{"compound": "S on Si's site near the interface of SiO2 on Si(001) (model 3)", "system": "Si side of interface 1, d = 3.7 Å", "method": "TASK", "remark": "one site in one model; the same calculation in HSE06 missed its lab check", "thermodynamic transition level ε(+1/0) relative to the Si valence band maximum [eV]": 0.57}